crystal & system & method & remark & result \\
\hline
bond-breaking step CH3OH* → CH3O* + hydrogen adatom on molybdenum (110) with a preadsorbed CO density of 7.1 nm⁻² & slab cell with a surface area of 1.12 nm² & harmonic transition-state theory on optB88-vdW//rev-vdW-DF2 & the same calculation in rev-vdW-DF2 missed its lab check on clean surfaces' barriers; the barrier may be too high, as the path starts above the reactants' lowest state & log10 of the forward rate constant in s⁻¹ at 200 °C 9.1; log10 of the forward rate constant in s⁻¹ at 300 °C 9.9; log10 of the forward rate constant in s⁻¹ at 400 °C 10.4; log10 kb (s⁻¹ per site, unit coverages) at 300 °C 0.0 \\
reaction IrCp(CO)* → Ir(CO)* + (Cp)* on Ir(211) & - & harmonic transition-state theory on rev-vdW-DF2 & this method missed its lab check on barriers; an adsorbate's ring lies on the surface, and has nearly left its metal; the barrier may be far too high, as the top wasn't joined to the reactant; no saddle, as the path falls straight to the products & log10 of the forward rate constant in s⁻¹ at 200 °C 9.4; log10 of the forward rate constant in s⁻¹ at 300 °C 10.0; log10 of the forward rate constant in s⁻¹ at 400 °C 10.5 \\
the reaction RuH2(PF3)4* → RuH2(PF3)3* + PF3* on Al-terminated RuAl(100) precovered with 1.9 CH3CH(CH2)CH3 per nm² & 1.61 nm² cell & harmonic transition-state theory on RPBE//rev-vdW-DF2 & an adsorbed state may be short-lived; may be too fast, as any rise to the separated fragments isn't counted; further bonds break past the saddle; the reactant is unbound in this method, so this means little & log10 of the forward rate constant in s⁻¹ at 200 °C 4.3; log10 of the forward rate constant in s⁻¹ at 300 °C 5.9; log10 of the forward rate constant in s⁻¹ at 400 °C 7.0 \\
reaction Rh(MeCp)(chd)* → Rh(cyclo[C(CH2)CHCHCHCH])(chd)* + H* on Rh(211) precovered with 11.2 H per nm² & 1.78 nm² cell, chd: 1,3-cyclohexadiene & harmonic transition-state theory on optB88-vdW//rev-vdW-DF2 & the same calculation in rev-vdW-DF2 missed its lab check on clean surfaces' barriers; an adsorbate's ring lies on the surface, and has nearly left its metal; the saddle has no imaginary mode on a rigid slab; may be too fast, as any rise to the separated fragments isn't counted & log10 of the forward rate constant in s⁻¹ at 200 °C 5.1; log10 of the forward rate constant in s⁻¹ at 300 °C 6.3; log10 of the forward rate constant in s⁻¹ at 400 °C 7.2 \\
Ni(C2H5)Cl(a) → Ni(C2H4)Cl(a) + H(a) on the Al-terminated (100) face of NiAl & - & harmonic transition-state theory on r²SCAN+rVV10//rev-vdW-DF2 & the same calculation in rev-vdW-DF2 missed its lab check on barriers; the barrier may be too low, as DFT didn't follow the whole path & log10 of the forward rate constant in s⁻¹ at 200 °C 11.2; log10 of the forward rate constant in s⁻¹ at 300 °C 11.5; log10 of the forward rate constant in s⁻¹ at 400 °C 11.7; log10 kb (s⁻¹ per site, unit coverages) at 300 °C 7.8 \\
CH3C(CH2)NC(CH2)NC(CH2)CH3* dissociating to CH3C(CH)NC(CH2)NC(CH2)CH3* + H* on Al/Cu-terminated η2-CuAl(001) (b < c < a) & - & harmonic transition-state theory on rev-vdW-DF2 & this method missed its lab check on barriers & log10 of the forward rate constant in s⁻¹ at 200 °C 4.1; log10 of the forward rate constant in s⁻¹ at 300 °C 5.7; log10 of the forward rate constant in s⁻¹ at 400 °C 6.9; log10 kb (s⁻¹ per site, unit coverages) at 300 °C 4.7 \\
reaction Ni(iPr-amd)2* → Ni(iPr-amd)* + iPr-amd* on Ni/Si-terminated NiSi(111) precovered with 2.6 Si per nm² & 1.54 nm² cell, iPr-amd: N,N'-diisopropylacetamidinate & harmonic transition-state theory on optB88-vdW//rev-vdW-DF2 & the same calculation in rev-vdW-DF2 missed its lab check on clean surfaces' barriers; the surface itself rearranges; the layer rearranges into a higher form than its reference, and a lower one may exist; the path may rise further; only an estimate, as no saddle converged; may be too fast, as any rise to the separated fragments isn't counted & log10 of the forward rate constant in s⁻¹ at 200 °C -2.7; log10 of the forward rate constant in s⁻¹ at 300 °C 0.1; log10 of the forward rate constant in s⁻¹ at 400 °C 2.1 \\
the reaction Ru(Me-amd)2(CO)2* → Ru(Me-amd)2(CO)* + CO* on Ru(10-15) precovered with 5.9 Al per nm² & 1.69 nm² cell, Me-amd: N,N'-dimethylacetamidinate & harmonic transition-state theory on r²SCAN+rVV10//rev-vdW-DF2 & the same calculation in rev-vdW-DF2 missed its lab check on clean surfaces' barriers; only an estimate, as no saddle converged; may be too fast, as any rise to the separated fragments isn't counted; further bonds break past the saddle & log10 of the forward rate constant in s⁻¹ at 200 °C 9.1; log10 of the forward rate constant in s⁻¹ at 300 °C 9.9; log10 of the forward rate constant in s⁻¹ at 400 °C 10.5; log10 of the reactive sticking coefficient at 300 °C 0.0 \\
reaction Ti(N(CH3)2)2Cl2* → Ti(CH3NCH2)(N(CH3)2)Cl2* + H* on Al-terminated Al3Ti(110) precovered with 2.9 CH3CH(CH2)CH3 per nm² & slab cell with a surface area of 1.4 nm² & harmonic transition-state theory on rev-vdW-DF2 & this method missed its lab check on clean surfaces' barriers; the layer rearranges into a higher form than its reference, and a lower one may exist; the search may have missed a lower arrangement of the layer; may be too fast, as any rise to the separated fragments isn't counted & log10 of the forward rate constant in s⁻¹ at 200 °C -1.4; log10 of the forward rate constant in s⁻¹ at 300 °C 1.2; log10 of the forward rate constant in s⁻¹ at 400 °C 3.0; log10 of the reactive uptake coefficient at 300 °C, excluding site blocking by the layer -13.0 \\
Si3H8* → SiH3SiH2* + SiH3* on C54-TiSi2(111) (Si-terminated) with 3.7 N(CH3)2/nm² preadsorbed & slab cell with a surface area of 1.36 nm² & harmonic transition-state theory on r²SCAN+rVV10//rev-vdW-DF2 & the same calculation in rev-vdW-DF2 missed its lab check on clean surfaces' barriers; an adsorbed state may be short-lived; it may split as it lands; the layer rearranges into a higher form than its reference, and a lower one may exist; a lower path, on which other bonds change too, may exist & log10 of the forward rate constant in s⁻¹ at 200 °C -5.0; log10 of the forward rate constant in s⁻¹ at 300 °C -2.4; log10 of the forward rate constant in s⁻¹ at 400 °C -0.6 \\
elementary step *SiCl3OH → *SiCl2OH + *Cl on tetragonal-phase MoSi2(110) with mixed Mo/Si termination & - & harmonic transition-state theory on r²SCAN+rVV10//rev-vdW-DF2 & the same calculation in rev-vdW-DF2 missed its lab check on barriers & log10 of the forward rate constant in s⁻¹ at 200 °C 12.4; log10 of the forward rate constant in s⁻¹ at 300 °C 12.4; log10 of the forward rate constant in s⁻¹ at 400 °C 12.4; log10 kb (s⁻¹ per site, unit coverages) at 300 °C 8.6; log10 of the reactive sticking coefficient at 300 °C 0.0 \\
cleavage of Si3H8* into SiH3SiHSiH3* + H* on a CoSi2(111) slab terminated by Si and pre-covered by 1.3 diisopropylacetamidinate per nm² & 1.49 nm² cell, iPr-amd: N,N'-diisopropylacetamidinate & harmonic transition-state theory on RPBE//rev-vdW-DF2 & the reactant is unbound in this method, so this means little & log10 of the forward rate constant in s⁻¹ at 200 °C -9.3; log10 of the forward rate constant in s⁻¹ at 300 °C -5.7; log10 of the forward rate constant in s⁻¹ at 400 °C -3.1 \\
Ta(CH3)3Cl2* → Ta(CH3)2Cl2* + CH3* step on Si-terminated TaSi2(10-12) already holding 6.5 CH3* per nm² & slab cell with a surface area of 1.53 nm² & harmonic transition-state theory on optB88-vdW//rev-vdW-DF2 & the same calculation in rev-vdW-DF2 missed its lab check on clean surfaces' barriers; the surface itself rearranges; the layer rearranges into a higher form than its reference, and a lower one may exist; may be too fast, as any rise to the separated fragments isn't counted & log10 of the forward rate constant in s⁻¹ at 200 °C -8.1; log10 of the forward rate constant in s⁻¹ at 300 °C -5.3; log10 of the forward rate constant in s⁻¹ at 400 °C -3.3; log10 of the reactive uptake coefficient at 300 °C, excluding site blocking by the layer -17.1 \\
reaction Cu(cyclo[CH2CH2CHCHCH2CHCHCH])* → Cu* + cyclo[CH2CH2CHCHCH2CHCHCH]* on Al/Cu-terminated θ-CuAl2(101) & - & harmonic transition-state theory on optB88-vdW//rev-vdW-DF2 & the same calculation in rev-vdW-DF2 missed its lab check on barriers; the saddle has no imaginary mode on a rigid slab; the surface itself rearranges & log10 of the forward rate constant in s⁻¹ at 200 °C 6.9; log10 of the forward rate constant in s⁻¹ at 300 °C 7.8; log10 of the forward rate constant in s⁻¹ at 400 °C 8.4; log10 kb (s⁻¹ per site, unit coverages) at 300 °C 8.1 \\
the reaction CH3CH2CH2CH* → CH3CH2CH2C* + H* on Al-terminated Ni2Al3(10-11) & - & harmonic transition-state theory on rev-vdW-DF2 & this method missed its lab check on barriers & log10 of the forward rate constant in s⁻¹ at 200 °C 0.3; log10 of the forward rate constant in s⁻¹ at 300 °C 2.5; log10 of the forward rate constant in s⁻¹ at 400 °C 4.1; log10 kb (s⁻¹ per site, unit coverages) at 300 °C -2.2 \\